Calculated properties

r2SCAN+rVV10 run on orthorhombic caesium tin iodide in Cmcm finished: first-step mass loss due to I release = 40.1 %